Computed values

ordered TaWS1.5Se2.5 (P3m1), v_{S}^{×} center (site 2 of 3), 36-atom supercell, elemental reference states
functional: optB88-vdW
remark: doubtful: it includes the strain energy of another functional's geometry
formation energy: 3.90 eV